Zr3Ru2OsB3 (space group P2/m), (110) slab by r2SCAN meta-GGA -> surface energy 3.0 J/m²
Y2Ni2In (space group Cmmm), (010) surface by RPBE -> adsorption energy of whole N2 in RPBE -0.79 eV
LaCo2Al2 (space group P4/nmm), (001) surface by r2SCAN meta-GGA -> work function 2.4 eV
MgAl2Te2S2 (space group R-3m), Li_{Mg} center by the study of a defect (r2SCAN+rVV10, against HSE06's band edges, with one trapped carrier's self-interaction removed) -> defect's formation energy in mid-gap, under the growth that favours it 1.08 eV
KHf2S4 (space group P2_1/m) by DFT (PBEsol) -> density 5.08 g/cm³, energy above competing phases -26 meV/atom, states at Fermi level 0.30 per eV per atom
Ru2Si3 (space group Pbcn) by r2SCAN meta-GGA -> formation energy -0.6 eV per atom
TlAlS2 (space group C2/c) by r2SCAN+rVV10 -> density 5.01 g/cm³, energy above competing phases -56 meV/atom, cohesive energy 4.10 eV/atom
Ag2NiO2 (space group C2/m) by r2SCAN meta-GGA -> density 8.53 g/cm³, energy above competing phases 34 meV/atom, cohesive energy 3.82 eV/atom, states at Fermi level 0.32 per eV per atom
LiCdAl3Si3O12 (space group P-3) by r2SCAN meta-GGA -> density 3.22 g/cm³, energy above competing phases 46 meV/atom, cohesive energy 5.97 eV/atom
Ca3MgBi2I2 (space group Cc) by r2SCAN meta-GGA -> magnetic moment 0.0 μB per atom
Ge3Se5F2 (space group C222_1), (010) slab by r2SCAN+rVV10 -> semilocal ionisation energy 7.42 eV, semilocal electron affinity 5.42 eV
CaMnSiO5 (space group C2/c), neutral O vacancy by PBE0 -> change of the net moment by a vacancy 0.00 μB
wolframite-type MgMoO4, He_{i} center by r2SCAN meta-GGA -> binding energy of one added He atom -1.38 eV, volume that one added He atom takes up 5.9 Å³, change of the cell's net moment with one He atom added 0.00 μB
LaRhSi (space group P4/nmm), (001) surface by r2SCAN meta-GGA -> work function 2.4 eV
Nd2Zr2O7 (space group Fd-3m) by HSE06 hybrid DFT (remark: 4f levels left out) -> calculated band gap 5.1 eV
CaNi9Rh3Ge2As5 (space group Pm), temperature: 900, phases: crystal by r2SCAN meta-GGA -> volume of the crystal at 900 K, by ab initio dynamics 14.67 Å³ per atom